First-principles data

According to r2SCAN+rVV10, the reaction As-As + HF → As-F + H-As of one molecule with one As-As bond in As2Se3 in the amorphous state (at one 2.51 Å bond picked as typical, with the attacked As bonded to 2 Se and 1 As, and the leaving As to 2 Se and 1 As at angles of 94° and 101° to the bond, in the product) (remark: a learned potential made the glass) has a net Bader charge of the arsenic atom under attack of 0.94 e, a Bader charge of the leaving arsenic of 0.58 e, an atoms-in-molecules (AIM) net charge of the molecule's fluorine of -0.70 e and a partial charge (Bader) on the transferred H of -0.24 e.